r2SCAN meta-GGA gives the (0 0 1) facet of orthorhombic PtPd2Cu [#63] (film thickness 7.6 Å) a surface energy σ of 1.79 J m⁻².
r2SCAN meta-GGA predicts that the (1 0 0) facet of tetragonal Ni2CuIn [#139] (film thickness 3.8 Å) has a surface energy σ of 1.57 J m⁻².